At the DFT (PBE) level, a thin film exposing the (110) face of cobalt monoaluminide (about 10 Å thick, with titanium in place of the outermost aluminum) shows a workfunction of 4.67 eV.
According to DFT (PBE), a (10-10)-oriented surface of MoN$_{2}$Ti in P-3m1, No. 164 (9.9 Å thin film) has a workfunction of 4.15 eV.
At the DFT (r2SCAN) level, In substituting for Sn in a sheet of SnO (5.56% In) shows a workfunction of 4.95 eV.
According to DFT (PBEsol), a (110)-oriented surface of rock-salt cadmium(II) selenide (9.9 Å thin film) has a workfunction of 4.92 eV.
According to DFT (r2SCAN), a (010)-oriented surface of Co$_{2}$Si$_{2}$VW in Pmc2$_{1}$, No. 26 (6.8 Å thin film) has a workfunction of 4.55 eV.
At the DFT (LDA) level, a (11-20)-oriented surface of Al$_{4}$HgNi in R-3m, No. 166 (6.2 Å thin film) shows a workfunction of 4.39 eV.
At the DFT (LDA) level, a (001)-oriented surface of Cd$_{3}$SSe$_{2}$ in Immm, No. 71 (11.8 Å thin film) shows a workfunction of 5.35 eV.
At the DFT (PBE) level, a (11-20)-oriented surface of Ag$_{2}$AsPbSr$_{2}$ in P-6m2, No. 187 (7.1 Å thin film) shows a workfunction of 3.69 eV.
At the DFT (LDA) level, a (110)-oriented surface of CHfN$_{2}$Zr$_{2}$ in I4mm, No. 107 (9.2 Å thin film) shows a workfunction of 2.71 eV.
At the DFT (PBE) level, a thin film exposing the (111) face of InSc$_{3}$ (around 8 Å in thickness) shows a workfunction of 3.25 eV.
According to DFT (PBE), the (100) surface of HfZrAu4 in C2/m (4.4 Å film) has a workfunction of 4.46 eV.
According to DFT (PBE), a sheet of Pt2Se3Te in P3m1 (3 layers) (remark: doubtful) has a workfunction of 5.05 eV.
According to DFT (PBEsol), a (0001)-oriented surface of Fe$_{3}$Sn in P6$_{3}$/mmc, No. 194 (6.4 Å thin film) has a workfunction of 4.67 eV.
At the DFT (PBE) level, a thin film exposing the (110) face of manganous oxide (about 9 Å thick, with cadmium in place of the outermost manganese) shows a workfunction of 4.37 eV.
According to AM05, a (111)-oriented surface of nickel disilicide in Fm-3m, No. 225 (15.7 Å thin film) has a workfunction of 4.56 eV. Experimentally, NiSi2 (Fm-3m) has a work function of 5.03 eV.
According to DFT (PBE), a (001)-oriented surface of GeSiTi in P2/c, No. 13 (6.1 Å thin film) has a workfunction of 4.62 eV.
At the DFT (LDA) level, a (001)-oriented surface of copper (5.4 Å thin film) shows a workfunction of 5.02 eV. In the lab, it shows a work function of 4.59 eV (fcc, single crystal, (001) face).
At the DFT (LDA) level, the (11-20) surface of NaCrSSe in R3m (7.4 Å film) shows a workfunction of 4.10 eV.
According to DFT (LDA), a (001) film of NaHg (about 8 Å thick, with Pb for the outermost Hg) has a workfunction of 3.62 eV.
According to DFT (r2SCAN), a (100)-oriented surface of Au$_{2}$Sc in I4/mmm, No. 139 (3.5 Å thin film) has a workfunction of 4.29 eV.
According to DFT (PBEsol), a (100)-oriented surface of GeNiPt in I-4m2, No. 119 (7.7 Å thin film) has a workfunction of 4.79 eV.
At the DFT (LDA) level, a (010)-oriented surface of B$_{2}$FeNi in Pmc2$_{1}$, No. 26 (7.8 Å thin film) (remark: doubtful) shows a workfunction of 5.38 eV.
At the DFT (PBEsol) level, a (101)-oriented surface of Pb$_{2}$Pd in I4/mcm, No. 140 (6.7 Å thin film) shows a workfunction of 4.02 eV.
At the WC level, a (11-20)-oriented surface of RhTi in P-6m2, No. 187 (5.7 Å thin film) shows a workfunction of 3.99 eV.